Q: What does PBE+D3(BJ) give for P substituting for Se (site 2 of 4) in TaMoSe4 (space group P-3m1) (1 in 24)?
A: The electronic DOS in a window of about ±0.4 eV centered on the Fermi energy is 0.366 states/eV per atom.

Task: estimate the MS2 result for WMoIrCo4Cu (space group Pm).
Answer: electronic DOS in a window of about ±0.4 eV centered on the Fermi energy 0.871 states/eV per atom